OH-terminated α-cristobalite SiO2(101) with 4.9 single Si-OH groups per nm², band of the O-H stretch of OH bonded to Hf and Ta (one mode per cell) at the reacting site after the step Ta-O-H* + HfCl4 → Ta-O-HfCl3* + HCl (earlier: TaCl5 binds at O-H and loses Cl as HCl, then H2O replaces the grafted group's Cl with OH, releasing HCl (four times)), 1.6 nm² per periodic cell | GGA-PBEsol (remark: such values missed their lab check in r2SCAN+rVV10; the product may have lower forms) | vibrational frequency in the harmonic approximation 3697 cm-1